{"compound": "monoclinic NbTi₂Te₅Se", "space_group": "Cm", "method": "r²SCAN+SOC", "DOS within ~0.4 eV of EF [states/eV per atom]": 0.535}
{"compound": "monoclinic Ge₆Si₅C₃", "space_group": "Cm", "system": "point defect V_C⁰ (next to 1 Ge and 3 Si), supercell size: 28 atoms", "method": "DFT-PBEsol", "DOS within ~0.4 eV of EF [states/eV per atom]": 0.172}